PBEsol run on GaAl2N3 in I4/mmm, -0.8% biaxial strain in the (001) plane (remark: without LO-TO splitting) finished: top zone-centre optical mode = 704 cm^-1
PBEsol run on Al₃Si₂N₃O₄ in I4̄m2 (remark: without LO-TO splitting) finished: top zone-centre optical mode = 1017 cm^-1
HSE06 run on Sc₂PdCuAl₄ in Amm2 (remark: without LO-TO splitting) finished: top zone-centre optical mode = 376 cm^-1
MACE-MPA-0 (machine-learned potential) run on In₃Bi₂ in P3̄m1, at the lattice parameters of In₃Sb₂ (remark: without LO-TO splitting) finished: top zone-centre optical mode = 101 cm^-1
r2SCAN+D3(BJ) run on BaO₃ in Aea2, at p = 7.5 GPa (remark: without LO-TO splitting) finished: top zone-centre optical mode = 952 cm^-1
r²SCAN run on TaRhCoZn in I4̄m2, at p = 20 GPa (remark: without LO-TO splitting) finished: top zone-centre optical mode = 267 cm^-1
r²SCAN run on CaPtFeSi₂ in I4̄m2 (remark: without LO-TO splitting) finished: top zone-centre optical mode = 411 cm^-1
r²SCAN run on Hg₆ZnS₂Se₅ in R3m, shear strain of +1.12% between the [0001] and [11̄00] directions (remark: without LO-TO splitting) finished: top zone-centre optical mode = 259 cm^-1
BEEF-vdW run on HfTi₂GeC₄ in P3m1 (remark: without LO-TO splitting) finished: top zone-centre optical mode = 690 cm^-1
HSE06 run on rutile-type iridium oxide, under uniaxial strain of -1% in the [100] direction (remark: without LO-TO splitting) finished: top zone-centre optical mode = 773 cm^-1 [expt.: unstrained IrO2 (rutile, P42/mnm): highest zone-centre phonon = 752 cm⁻¹ (A1g, highest of Raman-active modes only, Raman scattering)]
SevenNet-0 (machine-learned potential) run on In₃PAsSb in Cm (remark: without LO-TO splitting) finished: top zone-centre optical mode = 287 cm^-1
PBEsol run on K₄Na₂AsP in P6̄m2 (remark: without LO-TO splitting) finished: top zone-centre optical mode = 171 cm^-1
r2SCAN+D4 run on HHgCl₃ in P1̄ (remark: without LO-TO splitting) finished: top zone-centre optical mode = 2710 cm^-1
r²SCAN run on In₄PAsSb₂ in R3m, at p = 1 GPa (remark: without LO-TO splitting) finished: top zone-centre optical mode = 305 cm^-1
PBEsol run on CsKBi₂O₄ in C2 (remark: without LO-TO splitting) finished: top zone-centre optical mode = 538 cm^-1
PBEsol run on InGa₂BP₄ in R3m (remark: without LO-TO splitting) finished: top zone-centre optical mode = 718 cm^-1
HSE06 run on SrNiRuGe₂ in I4̄m2, ε_biax = +1.5% in the (001) plane (remark: without LO-TO splitting) finished: top zone-centre optical mode = 273 cm^-1
HISS run on BaZnGe in P6₃/mmc, at the lattice parameters of CaZnGe (remark: without LO-TO splitting) finished: top zone-centre optical mode = 256 cm^-1
LDA run on Y2SSe2 in Immm (remark: without LO-TO splitting) finished: top zone-centre optical mode = 276 cm^-1
r²SCAN run on L12 TiPd₃, under uniaxial strain of +1.5% in the [111] direction (remark: without LO-TO splitting) finished: top zone-centre optical mode = 219 cm^-1
r²SCAN run on chalcopyrite CdSnSb₂ (remark: without LO-TO splitting) finished: top zone-centre optical mode = 180 cm^-1
r²SCAN run on CdBe₂S₂Se in Imm2, uniaxial ε_[100] = +1.6%, ε⊥ = 0 (remark: without LO-TO splitting) finished: top zone-centre optical mode = 552 cm^-1
PET-MAD-S 1.6 (machine-learned potential) run on CsIn₂ClBr₂ in I4/mmm (remark: without LO-TO splitting) finished: top zone-centre optical mode = 133 cm^-1
PET-OMAD-S (machine-learned potential) run on InNiSb in F4̄3m (remark: without LO-TO splitting) finished: top zone-centre optical mode = 159 cm^-1